Computed values

* B4AsP3 (space group Cm): RPA@r2SCAN BP–BAs mixing energy (P63mc endmembers as reference) 15.01 meV per atom
* B8As7P (space group P3m1): r2SCAN+D3(BJ) (remark: doubtful: it includes the strain energy of another functional's geometry) BP–BAs mixing energy (P63mc endmembers as reference) 5.080 meV per atom